Computed values

Compound; Symmetry; System; Functional; Metastable transition level above valence band (0/-1) [eV]; Metastable transition level below conduction band (0/-1) [eV]
monoclinic HfO2; P21/c, No. 14; F–Ca defect pair (F_O–Ca_Hf); HSE06 hybrid DFT; 0.69; 5.00